First-principles data

Compound, Symmetry, Case, Functional, Remark, Result
α-cristobalite SiO₂(101) surface with a single-silanol density of 4.9 nm⁻², -, "reaction O-Co(iPr-amd)* + H2O → O-Co(OH)* + HiPr-amd (co-reactant's ligand exchange; following O-H* + Co(iPr-amd)2 → O-Co(iPr-amd)* + HiPr-amd; the grafted Co is bonded to one O and one OH of the surface; iPr-amd = N,N'-diisopropylacetamidinato), lateral cell area of 1.63 nm²", RPBE//r2SCAN+rVV10, r2SCAN+rVV10 missed its lab check on barriers; a lower path may exist; the reference surface isn't in its lowest form; the reference surface relaxed to a lower form, "activation energy with respect to the adsorbed reactant 0.17 eV; saddle-point energy relative to the separated reactants -0.11 eV; reverse barrier from the adsorbed products 0.35 eV; energetic span of the reaction path, desorption included (largest rise from any state to a later one) 0.37 eV"
amorphous 10:1:1 indium-gallium-zinc oxide, -, "In atom (bonded to 5 O and 1 H; to 6 O without the defect; 2.30 Å from the defect) at an O vacancy holding one H (charge +1; as H on metal; the missing O was bonded to 3 In and 1 Ga; nearest metals Ga at 1.9 Å, In at 2.3 Å, In at 2.5 Å, In at 2.8 Å and In at 3.5 Å)", HSE06 on r2SCAN geometries, "such values missed their lab check, which had only other elements; a learned potential made the glass", ¹¹⁵In quadrupolar coupling constant C_Q -397 MHz
"Si(OH)₃-H Si-H oxidation by H₂O₂ with HF, aqueous", -, "3 extra waters included explicitly, relative to the preassociated etchant at 1 M, multistep oxidation path", LC-ωPBE-D3(BJ)/SMD//B3LYP-D4, this method missed its lab check; the change with temperature is unreliable, log10 of the per-bond transition state theory rate in s⁻¹ at 80 °C with 1 M preformed etchant complex -8.5
amorphous Ga-Zn-O with Ga:Zn = 1:2, -, "O atom (bonded to 2 Ga and 2 Zn at 1.83 to 2.15 Å), defect-free, melt-quenched sample 5", HSE06 on r2SCAN geometries, such values missed their lab check; a learned potential made the glass, C_Q(¹⁷O) 2.82 MHz
adsorbate-free Cu(111), -, "O atom (bonded to C and Si, and to Cu of the surface) of intact adsorbed Si(OEt)4, surface coverage 0.67 nm⁻²", r2SCAN+rVV10, -, bond length d(O-C) 1.45 Å; bond length d(O-Si) 1.63 Å; oxygen–copper bond distance to the surface 2.35 Å; z − z(top heavy atom of the adsorbate-free surface) 2.4 Å
Ru₂Al₃, #139, neutral aluminum monovacancy (V_{Al}), optB86b-vdW on r2SCAN geometries, not checked against measurements, defect formation energy with the Al chemical potential set to bulk Al 2.98 eV
reaction Mo((CH3)3CN)2(N(CH3)2)2(NH3)* → Mo((CH3)3CN)2(N(CH3)2)2(NH2)* + H* on Mo/N-terminated β-Mo2N(001), -, -, rev-vdW-DF2, this method missed its lab check; the program warned about an electronic state; a much lower path may exist, reaction barrier measured from the adsorbed reactant 2.47 eV
bare Ag(111) substrate, -, "ordered monolayer of the thiol C11H24OS (R-SH → RS* + ½ H2, R = 11-hydroxyundecyl), surface density 3.97 molecules per nm², 2 in each cell", BEEF-vdW on rev-vdW-DF2 geometries, not checked against measurements; without the metal adatoms that real thiolates bind, SAM formation energy per molecule vs the unfunctionalized surface and gas-phase precursor (negative if exothermic) -0.99 eV
a bilayer of GaSe-type GaInS2 (S-In-Ga-S from the bottom) on HfSe2 in AbC AbbA stacking, -, "sites lettered from the bottom, anions in capitals, strained to a common lattice", rev-vdW-DF2, not checked against measurements, valence band edge referenced to the upper vacuum level -5.368 eV; conduction band minimum relative to the top vacuum level -4.881 eV
bare Ru(0001), -, "one impact of a neutral 5 eV Cl atom, incident along the normal, aimed at a point 0.1 Å from the highest Ru atom, on a line that passes 0.10 Å from Ru at the top and 1.48 Å from Ru 2.0 Å below the top, slab at 0 K, depths below the host's highest atom, negative above it", r2SCAN molecular dynamics, "one trajectory, not a mean", instantaneous depth of the bombarding particle 1.3 fs into the trajectory -3.42 Å; instantaneous depth of the bombarding particle 11.4 fs into the trajectory -2.79 Å; instantaneous depth of the bombarding particle 20.8 fs into the trajectory -2.16 Å; instantaneous depth of the bombarding particle 32.2 fs into the trajectory -1.62 Å; instantaneous depth of the bombarding particle 38.4 fs into the trajectory -1.70 Å; instantaneous depth of the bombarding particle 55.9 fs into the trajectory -2.33 Å
layered hexagonal (held flat) ZnO with Hf on 2.08% of the cation sites and compensating vacancies on 2.08% of the cation sites, -, "stress-free, one quasi-random Zn46HfO48 cell", r2SCAN+rVV10, -, CN_eff(Zn) 4.3; mean interatomic distance from Zn to its bonded neighbors 2.014 Å; CN_eff(Hf) 4.9; mean interatomic distance from Hf to its bonded neighbors 2.009 Å; CN_eff(O) 4.2; mean interatomic distance from O to its bonded neighbors 2.014 Å
amorphous InGaZnO₄ surface carrying 6.9 × 10¹⁴ OH/cm², -, "band of the bend of NH bonded to C and Si (mixed with the antisymmetric deformation of CH3 bonded to C; the higher in wavenumber of 2 such; one mode per cell) at the reacting site before the step O-SiH2(NHtBu)* + H2O → O-SiH2(OH)* + tBuNH2 (earlier: SiH2(NHtBu)2 binds at O-H and loses NHtBu as tBuNH2), A_cell = 1.2 nm²", DFT-PBEsol, "not checked against measurements; one small patch, and a learned potential made the glass", infrared intensity per cell for polarization perpendicular to the surface 0.2 km/mol
a Si vacancy with added H near the interface of SiO2 on Si(001) (model 3), -, 3.4 Å into the Si from interface 1, DFT-r2SCAN, one site in one model; a nearby site is lower; a lower state of another sort isn't counted; includes a wider rearrangement of the stack; its rebonding leaves an atom further out short of a bond; not checked against measurements, "E_b (positive if bound) vs. H_i at a depth of 8.3 Å in Si, at E_F = E_v(Si) 1.74 eV"
NbSi₂, #180, "cobalt diffusion via vacancies, occupying the Nb lattice site, associated with a missing Nb atom", DFT-r2SCAN, this method missed its lab check; an upper bound, Q at fixed vacancy concentration 4.40 eV
cubic CaF₂, -, "fluorine-site oxygen (O_{F}), spin-polarized, total moment 1 μB at charge state +2 and 0 μB at charge state +1", DD-r2SCAN, -, (+/2+) thermodynamic transition level above the valence band edge 3.03 eV; (+/2+) thermodynamic transition level below the conduction band edge 9.73 eV
reaction Al(dmap)(CH₃)₂* → Al(CH₃)₂* + dmap* on Al-terminated Ni₂Al₃(10-11), -, dmap: 1-dimethylamino-2-propoxide, RPBE//rev-vdW-DF2, this method puts whole depositions too far uphill, ΔE of reaction with adsorbates at infinite separation -0.34 eV